Calculations on GeO4Ti (I-4m2, tetragonal) (+2% biaxial strain in (001), no Poisson relaxation) with r2SCAN yield a computed E_g of 2.78 eV.